compound & space group & theory & remark & magnetic moment per atom [Bohr magnetons per atom] \\
\hline
tetragonal GaAlTe5 & No. 82 & r²SCAN & - & 0.00 \\
tetragonal NaGaTe2 & No. 140 & r²SCAN & - & 0.00 \\
hexagonal ThPtGe & No. 186 & HSE & - & 0.00 \\
alpha-MnO(OH) & - & r2SCAN+U & - & 0.00 \\
trigonal CuAlS2 & No. 156 & r²SCAN & - & 0.00 \\
Ac2NiPdO6 & C2/m & r2SCAN+U & - & 0.00 \\
cubic perovskite RbMnCl3 & - & r2SCAN+U+rVV10 & - & 0.00 \\
KNiMnOF5 & Imm2 & r2SCAN+U & - & 0.56 \\
monoclinic NaFeRh2O8 & No. 13 & r2SCAN+U & the magnetic order is undecided & 0.00 \\
hexagonal CeRhIn & No. 189 & GGA-PBE & - & 0.00 \\
hexagonal Ir9In5B4 & No. 189 & GGA-PBE & - & 0.00 \\
LaBr & Pm-3m & GGA-PBE & - & 0.00 \\
triclinic PrMnGeO5 & No. 2 & r2SCAN+U & 4f moments left out & 0.00 \\
marcasite-type FeSe2 & Pnnm & r²SCAN & - & 0.00 \\
monoclinic CaYO2(NO2) & No. 8 & HSE & - & 0.00 \\
monoclinic ThSeS & No. 11 & r2SCAN+rVV10 & - & 0.00 \\
monoclinic Tb2RhSn2 & No. 12 & GGA-PBE & 4f moments left out & 0.00 \\
GdFeO3-type YVO3 & - & r²SCAN & - & 0.00 \\
Zr3Al & Pm-3m & GGA-PBE & - & 0.00 \\
tetragonal Nd2Mg2Ru & No. 139 & GGA-PBE & 4f moments left out & 0.00 \\
trigonal CuVS2 & No. 157 & r²SCAN & - & 0.00 \\
orthorhombic NiMnGeO4 & No. 74 & r2SCAN+U & - & 0.00 \\
cubic AgTl3 & No. 221 & r²SCAN & - & 0.00 \\
CsCl-type ReAl & - & r²SCAN & - & 0.00 \\